First-principles data

CsMn2SbBr2 (Cmcm) by DFT-r2SCAN -> cell volume per atom 34.9 Å^3/atom